First-principles data

We ran DFT (r2SCAN) on a (101̄1)-oriented surface of MnCo₆As₄ (P6̄m2) and found that its surface energy is 1.23 J m-2.
When a (101̄1)-oriented surface of K₇Th₆F₃₁ (R3) is calculated with DFT (r2SCAN), the surface energy is 0.54 J m-2.
When a (210)-oriented surface of Y₄C₅ (Pbam) is calculated with DFT (r2SCAN), the surface energy is 1.33 J m-2.
We ran DFT (r2SCAN) on a (100)-oriented surface of NbCoPb (F4̄3m) (non-spin-polarized) (remark: may be polar) and found that its surface energy is 2.16 J m-2.